{"formula": "the reaction Ta(NH3)Cl2* → Ta(NH3)Cl* + Cl* on N-terminated ε-TaN(10-11)", "xc": "RPBE//rev-vdW-DF2", "remark": "this method puts whole depositions too far uphill", "reaction energy relative to isolated adsorbed species, without coadsorbate interactions [eV]": -0.38}
{"formula": "Ir(C2H5)Cl2* + H* -> IrCl2* + C2H6* on Ir (111)", "xc": "rev-vdW-DF2", "remark": "this method puts whole depositions too far uphill; a bond is so stretched that an adsorbate may be little more than its pieces", "reaction energy relative to isolated adsorbed species, without coadsorbate interactions [eV]": -0.01}
{"formula": "bare Ru(0001) surface", "case": "reaction SiH3(nBu) → SiH2(nBu)* + H* (SiH3(nBu) = butylsilane), 1.01 nm² supercell", "xc": "rev-vdW-DF2//r2SCAN+rVV10", "remark": "not checked against measurements; other bonds change too", "reaction energy to the adsorbed products, relative to the separated reactants [eV]": -3.54}
{"formula": "amorphous carbon-doped silicon oxide (SiCOH) with a methyl/Si molar ratio of unity (represented by Si22C22O33H66)", "case": "reaction Si-CH3 + HF → Si-F + CH4 of one molecule with one Si-CH3 bond, for one representative 1.84 Å Si–C bond, attacked Si coordinated by 3 O and 1 C, leaving C by 3 H and 1 Si, at 110°, 111° and 113° to the breaking bond", "xc": "r2SCAN on r2SCAN+rVV10 geometries", "remark": "the same calculation in r2SCAN+rVV10 missed its lab check on reaction energies; the glass is a bond-switching model", "energy of reaction (referenced to the free gas and pristine glass, with the byproduct desorbed to the gas phase, negative when favorable) [eV]": -1.70}
{"formula": "the reaction MoCl3* → MoCl2* + Cl* on Mo/N-terminated β-Mo2N(001)", "xc": "r2SCAN+rVV10//rev-vdW-DF2", "remark": "this method puts whole depositions too far uphill", "reaction energy relative to isolated adsorbed species, without coadsorbate interactions [eV]": -0.35}
{"formula": "bare Mo(110) surface", "case": "reaction EtSH → C2H5S* + H* (EtSH = ethanethiol), 1.12 nm² supercell", "xc": "r2SCAN+rVV10", "remark": "not checked against measurements", "reaction energy to the adsorbed products, relative to the separated reactants [eV]": -3.67}
{"formula": "LaF3(0001)", "case": "ligand transfer F* + Hacac → acac* + HF, which hands acac to a top La atom (originally bonded to 9 F), 1.33 nm² surface cell", "xc": "RPBE//r2SCAN+rVV10", "remark": "not checked against measurements; other bonds change too", "E(adsorbed products) − E(separated reactants) [eV]": 0.54}
{"formula": "dried a-SiO2 with strained, exposed Si sites and 1.4 free OH/nm²", "case": "reaction Si2H6 → SiH2(SiH3)* + H* (opening one of the surface's Si-O bonds), 1.45 nm² supercell", "xc": "rev-vdW-DF2//r2SCAN+rVV10", "remark": "not checked against measurements; one patch of a glass that a learned potential made; the slab has a lower form", "reaction energy to the adsorbed products, relative to the separated reactants [eV]": -1.54}
{"formula": "CH2N* → HCN* + H* on Si-terminated HfSi(210) (b < c < a)", "xc": "r2SCAN+rVV10//rev-vdW-DF2", "remark": "not checked against measurements", "reaction energy relative to isolated adsorbed species, without coadsorbate interactions [eV]": 0.63}
{"formula": "hydrogen-terminated Si(001)-2×1 surface", "case": "reaction H(g) + H* → H2(g) (abstraction by a radical) at a surface Ge atom next to Ge, 2.36 nm² surface cell", "xc": "RPBE//r2SCAN+rVV10", "remark": "not checked against measurements", "reaction energy ΔE, separated reactants → separated products [eV]": -1.56, "reaction energy excluding product desorption (separated reactants to adsorbed products) [eV]": -1.56, "energy required to desorb the gaseous product [eV]": 0.00}
{"formula": "dissociation of adsorbed BI2 into adsorbed BI and I on Cu(111)", "xc": "optB88-vdW//rev-vdW-DF2", "remark": "not checked against measurements", "reaction energy relative to isolated adsorbed species, without coadsorbate interactions [eV]": -0.62}
{"formula": "reaction AlH2(Cp)* → AlH(Cp)* + H* on Al-terminated RuAl(100)", "xc": "optB88-vdW//rev-vdW-DF2", "remark": "this method puts whole depositions too far uphill", "reaction energy relative to isolated adsorbed species, without coadsorbate interactions [eV]": 0.75}
{"formula": "the reaction CH2NC(CH3)NCH* → CHNC(CH3)NCH* + H* on Al/Co-terminated CoAl(110)", "xc": "r2SCAN+rVV10//rev-vdW-DF2", "remark": "not checked against measurements; the slab's lower magnetic state isn't used", "reaction energy relative to isolated adsorbed species, without coadsorbate interactions [eV]": -0.43}
{"formula": "Rh(acac)(CO)2* → Rh(CO)2* + acac* on Rh(211)", "case": "acac: acetylacetonate", "xc": "rev-vdW-DF2", "remark": "this method puts whole depositions too far uphill", "reaction energy relative to isolated adsorbed species, without coadsorbate interactions [eV]": -0.29}
{"formula": "bare W(110) surface", "case": "reaction Mo(cht)(CO)3 → Mo(cht)(CO)3* (between the inhibitors; Mo(cht)(CO)3 = tricarbonyl(cycloheptatriene)molybdenum) at a full inhibitor layer of bis(dimethylamino)dimethylsilane (bound by SiMe2(NMe2)2 → SiC4H12N* + C2H6N*; 1.3 per nm²), 1.48 nm² supercell", "xc": "optB88-vdW//r2SCAN+rVV10", "remark": "not checked against measurements; the inhibitors move aside, over an unknown barrier", "reaction energy to the adsorbed products, relative to the separated reactants [eV]": -2.17}
{"formula": "MoOCl4(ads) → MoOCl3(ads) + Cl(ads) on Si-terminated tetragonal MoSi2(112)", "xc": "r2SCAN+rVV10//rev-vdW-DF2", "remark": "this method puts whole depositions too far uphill; the surface itself rearranges", "reaction energy relative to isolated adsorbed species, without coadsorbate interactions [eV]": -1.49}